When ZrPd2Zn (P63/mmc) is calculated with optB88-vdW, the DOS near E_F (about ±0.2 eV) is 0.535 states/eV per atom.

When Sc₄S (R3̄m, no. 166) (0.5 GPa) is calculated with HISS, the DOS near E_F (about ±0.2 eV) is 1.028 states/eV per atom.

We ran DFT (r2SCAN) on WSi2C3 (Imm2) (+0.75% uniaxial strain along [001]) and found that its DOS near E_F (about ±0.2 eV) is 0.368 states/eV per atom, its strain energy E_s is 0.519 meV per atom and its uniaxial tensile stress (negative in compression) is 1.878 GPa.

When NbW₃ (Immm, no. 71) (8 GPa) is calculated with DFT (LDA), the DOS near E_F (about ±0.2 eV) is 0.394 states/eV per atom and the average band velocity magnitude at E_F is 7.930 10⁵ m/s.

We ran r²SCAN+SOC on CoPt₂Ni (P2/m, no. 10) and found that its DOS near E_F (about ±0.2 eV) is 0.614 states/eV per atom, its maximum site-projected spin moment is 2.098 μB and its maximum absolute site-resolved orbital moment m_orb is 0.068 μB.

When Mo₂RhCu (Pmmm, no. 47) (at the lattice parameters of Mo₂RhPt) is calculated with rSCAN, the DOS near E_F (about ±0.2 eV) is 0.666 states/eV per atom and the average band velocity magnitude at E_F is 4.572 10⁵ m/s.

When Hf₃Au₂ (I4/mmm, no. 139) is calculated with DFT (PBEsol), the DOS near E_F (about ±0.2 eV) is 1.034 states/eV per atom, the shear modulus (VRH average) is 58.68 GPa, the Hill-averaged Young's modulus is 154.1 GPa, the elastic stiffness c11 is 183.1 GPa, the elastic stiffness c12 is 112.6 GPa and the elastic stiffness c13 is 118.0 GPa.

We ran DFT (LDA) on TaMoCN (Imm2, no. 44) and found that its DOS near E_F (about ±0.2 eV) is 0.077 states/eV per atom.

We ran optB86b-vdW on PdAu2In (I-4m2) and found that its DOS near E_F (about ±0.2 eV) is 0.396 states/eV per atom, its average band velocity magnitude at E_F is 8.625 10⁵ m/s and its energy per atom referenced to the P4/mmm structure is 8.47 meV per atom.

We ran mTASK on BaAu2PbTe4 (I222) (on the lattice of BaAu2GeTe4) and found that its DOS near E_F (about ±0.2 eV) is 0.084 states/eV per atom.

When NbVN (P31m, no. 157) is calculated with TM, the DOS near E_F (about ±0.2 eV) is 0.456 states/eV per atom.

We ran hybrid DFT (HSE06) on RhNiSi₄ (R3̄m, no. 166) and found that its DOS near E_F (about ±0.2 eV) is 0.151 states/eV per atom, its shear modulus (VRH average) is 49.65 GPa, its Hill-averaged Young's modulus is 136.1 GPa, its elastic stiffness c11 is 245.0 GPa, its elastic stiffness c12 is 138.0 GPa and its elastic stiffness c13 is 131.9 GPa.

When Sc₃Sb₂ (R3̄m, no. 166) is calculated with r²SCAN+rVV10, the DOS near E_F (about ±0.2 eV) is 0.917 states/eV per atom.

We ran DFT (PBEsol) on Zn5Pb (R32) (on the lattice of Ni5Pb) and found that its DOS near E_F (about ±0.2 eV) is 0.293 states/eV per atom.

When V₄MoAl (P4/mmm, no. 123) (6 GPa) is calculated with hybrid DFT (HSE06), the DOS near E_F (about ±0.2 eV) is 0.523 states/eV per atom.

We ran DFT (r2SCAN) on PdRuF6 (R-3) (remark: doubtful: two programs disagree under PBEsol) and found that its DOS near E_F (about ±0.2 eV) is 0.554 states/eV per atom.

When SrAgIn (Imm2) (-2.25% biaxial strain in the (001) plane, other dimensions held) is calculated with hybrid DFT (HSE06), the DOS near E_F (about ±0.2 eV) is 0.450 states/eV per atom, the strain energy E_s is 8.809 meV per atom and the mean in-plane stress σ_∥ (positive = tensile) is -2.311 GPa.

When La₂Rh₄FeNiB₂ (I4/mmm, no. 139) is calculated with DFT (PBEsol), the DOS near E_F (about ±0.2 eV) is 0.521 states/eV per atom, the spin polarization near E_F is -82.35 %, the shear modulus (VRH average) is 63.74 GPa, the Hill-averaged Young's modulus is 170.0 GPa, the elastic stiffness c11 is 255.7 GPa and the elastic stiffness c12 is 153.5 GPa.

When Zr3HfCN3 (Amm2) (on the lattice of Zr3NbCN3) is calculated with DFT (r2SCAN), the DOS near E_F (about ±0.2 eV) is 0.263 states/eV per atom.

We ran MGGAC on Zr₂Ti₃VO₂ (Imm2, no. 44) (-2.4% axial strain in the [010] direction) and found that its DOS near E_F (about ±0.2 eV) is 0.563 states/eV per atom.

We ran OFR2 on MoRuAg (I4mm, no. 107) and found that its DOS near E_F (about ±0.2 eV) is 0.754 states/eV per atom and its average band velocity magnitude at E_F is 4.173 10⁵ m/s.

When MoNiAl₂ (Fm3̄m, no. 225) (+1% biaxial strain parallel to (001)) is calculated with DFT (r2SCAN), the DOS near E_F (about ±0.2 eV) is 0.811 states/eV per atom, the average band velocity magnitude at E_F is 4.076 10⁵ m/s, the Drude plasma energy ħω_p averaged over directions is 5.727 eV, the ħω_p,ab is 5.776 eV, the intraband plasma frequency ω_p (E ∥ c) is 5.627 eV and the product of resistivity and electron mean free path, averaged over directions is 7.111 10⁻¹⁶ Ω m².

We ran r²SCAN+SOC on ordered Ti₂Ga₀.₅Al₀.₅N (P6̄m2, no. 187) and found that its DOS near E_F (about ±0.2 eV) is 0.425 states/eV per atom.

We ran DFT (PBEsol) on ZrZnAg (I4mm, no. 107) and found that its DOS near E_F (about ±0.2 eV) is 0.919 states/eV per atom, its average band velocity magnitude at E_F is 4.234 10⁵ m/s, its Drude plasma energy ħω_p averaged over directions is 5.661 eV, its ħω_p,ab is 6.035 eV, its intraband plasma frequency ω_p (E ∥ c) is 4.827 eV and its product of resistivity and electron mean free path, averaged over directions is 7.708 10⁻¹⁶ Ω m².